zinc-blende GaAs [F-43m, no. 216], Ga_As-Mg_Ga complex, charge-state-specific ground-state geometry by hybrid DFT (HSE06) → lowest eigenvalue of the elastic dipole tensor in charge state +3, with the Fermi level at the VBM (positive for lattice expansion) 10.6 eV, P_2 (principal elastic dipole components ordered P_1 ≤ P_2 ≤ P_3, positive = expansive), q = +3, E_F = E_VBM 10.9 eV, highest principal component of the elastic dipole tensor, P_max (charge state +3, Fermi level at the valence band maximum, positive for expansion of the host) 10.9 eV
zincite (ZnO), S_i defect, ground-state configuration along the migration path by hybrid DFT (HSE06) (remark: a rival form or path lies close; not checked against measurements) → lowest principal elastic dipole moment at charge 0 (positive sign: defect expands the lattice) 14.8 eV, middle principal value of the elastic dipole tensor P_ij at q = 0 (positive = expands the crystal) 15.8 eV, highest principal component of the elastic dipole tensor, P_max (charge state 0, positive for expansion of the host) 19.2 eV
tetragonal HfSiO4 [I41/amd, no. 141], F_O-Si_Hf complex, charge-state-specific ground-state geometry by DD-r2SCAN (remark: the supercell may bias an open shell's anisotropy; not checked against measurements) → lowest principal elastic dipole moment at charge 0 (positive sign: defect expands the lattice) -2.0 eV, middle principal value of the elastic dipole tensor P_ij at q = 0 (positive = expands the crystal) 6.1 eV, highest principal component of the elastic dipole tensor, P_max (charge state 0, positive for expansion of the host) 6.8 eV
rutile SnO2, Au_i defect, ground-state configuration along the migration path by hybrid DFT (HSE06) (remark: not checked against measurements) → lowest eigenvalue of the elastic dipole tensor in charge state +3, with the Fermi level at the VBM (positive for lattice expansion) 12.3 eV, P_2 (principal elastic dipole components ordered P_1 ≤ P_2 ≤ P_3, positive = expansive), q = +3, E_F = E_VBM 20.8 eV, highest principal component of the elastic dipole tensor, P_max (charge state +3, Fermi level at the valence band maximum, positive for expansion of the host) 30.5 eV
wurtzite GaN [P63mc, no. 186], Fe_i defect, ground-state configuration along the migration path by DFT (PBEsol) (remark: a rival form or path lies close; the supercell may bias an open shell's anisotropy; not checked against measurements) → lowest eigenvalue of the elastic dipole tensor in charge state +1, with the Fermi level at the VBM (positive for lattice expansion) 16.3 eV, P_2 (principal elastic dipole components ordered P_1 ≤ P_2 ≤ P_3, positive = expansive), q = +1, E_F = E_VBM 17.6 eV, highest principal component of the elastic dipole tensor, P_max (charge state +1, Fermi level at the valence band maximum, positive for expansion of the host) 18.8 eV
wurtzite AlN, Be_Al-Li_Al complex, charge-state-specific ground-state geometry by DD-r2SCAN (remark: the spin is unsure; not checked against measurements) → lowest principal elastic dipole moment at charge 0 (positive sign: defect expands the lattice) -0.3 eV, middle principal value of the elastic dipole tensor P_ij at q = 0 (positive = expands the crystal) 1.0 eV, highest principal component of the elastic dipole tensor, P_max (charge state 0, positive for expansion of the host) 2.0 eV
rhombohedral LaAlO3 [R-3c], interstitial F, in the lowest form on its migration path by DFT (r2SCAN) (remark: rough, as the host's stress is far from linear; depends on the cell's size; a rival form or path lies close; not checked against measurements) → lowest eigenvalue of the elastic dipole tensor in charge state +1, with the Fermi level at the VBM (positive for lattice expansion) 9.7 eV, P_2 (principal elastic dipole components ordered P_1 ≤ P_2 ≤ P_3, positive = expansive), q = +1, E_F = E_VBM 15.5 eV, highest principal component of the elastic dipole tensor, P_max (charge state +1, Fermi level at the valence band maximum, positive for expansion of the host) 26.4 eV
bixbyite In2O3 [Ia-3, no. 206], Hf_In-Zn_In complex, charge-state-specific ground-state geometry by hybrid DFT (HSE06) (remark: not checked against measurements) → lowest principal elastic dipole moment at charge 0 (positive sign: defect expands the lattice) -6.4 eV, middle principal value of the elastic dipole tensor P_ij at q = 0 (positive = expands the crystal) -5.0 eV, highest principal component of the elastic dipole tensor, P_max (charge state 0, positive for expansion of the host) -4.8 eV
monoclinic HfO2 [P21/c], F on O's site next to Sc on Hf's site, in its lowest form at each charge by hybrid DFT (HSE06) (remark: not checked against measurements) → lowest principal elastic dipole moment at charge 0 (positive sign: defect expands the lattice) -2.5 eV, middle principal value of the elastic dipole tensor P_ij at q = 0 (positive = expands the crystal) 0.2 eV, highest principal component of the elastic dipole tensor, P_max (charge state 0, positive for expansion of the host) 2.0 eV
β-Ga2O3 [C2/m], Be on Ga's site next to Ca on Ga's site, in its lowest form at each charge by DD-r2SCAN (remark: the supercell may bias an open shell's anisotropy; not checked against measurements) → lowest eigenvalue of the elastic dipole tensor in charge state -1, with the Fermi level at the VBM (positive for lattice expansion) 2.7 eV, P_2 (principal elastic dipole components ordered P_1 ≤ P_2 ≤ P_3, positive = expansive), q = -1, E_F = E_VBM 6.4 eV, highest principal component of the elastic dipole tensor, P_max (charge state -1, Fermi level at the valence band maximum, positive for expansion of the host) 9.0 eV
θ-Al2O3 [C2/m, no. 12], Ga_Al-V_O complex, charge-state-specific ground-state geometry by DFT (r2SCAN) (remark: the supercell may bias an open shell's anisotropy; not checked against measurements) → lowest eigenvalue of the elastic dipole tensor in charge state -1, with the Fermi level at the VBM (positive for lattice expansion) -3.3 eV, P_2 (principal elastic dipole components ordered P_1 ≤ P_2 ≤ P_3, positive = expansive), q = -1, E_F = E_VBM 5.7 eV, highest principal component of the elastic dipole tensor, P_max (charge state -1, Fermi level at the valence band maximum, positive for expansion of the host) 7.9 eV
4H-SiC, S_C-V_C complex, charge-state-specific ground-state geometry by DD-r2SCAN (remark: not checked against measurements) → lowest eigenvalue of the elastic dipole tensor in charge state +1, with the Fermi level at the VBM (positive for lattice expansion) -5.9 eV, P_2 (principal elastic dipole components ordered P_1 ≤ P_2 ≤ P_3, positive = expansive), q = +1, E_F = E_VBM 15.4 eV, highest principal component of the elastic dipole tensor, P_max (charge state +1, Fermi level at the valence band maximum, positive for expansion of the host) 23.3 eV